First-principles data

pair of neutral Lu and Ta atoms in vacuum, spin treatment: unrestricted, state: lowest found by scalar-relativistic r2SCAN -> mean-square total spin ⟨S²⟩ at a distance of 0.9 Å 2.01, mean-square total spin ⟨S²⟩ at a distance of 1 Å 2.01, mean-square total spin ⟨S²⟩ at a distance of 1.1 Å 2.01, mean-square total spin ⟨S²⟩ at a distance of 1.2 Å 2.01, mean-square total spin ⟨S²⟩ at a distance of 1.3 Å 2.01, mean-square total spin ⟨S²⟩ at a distance of 1.4 Å 1.01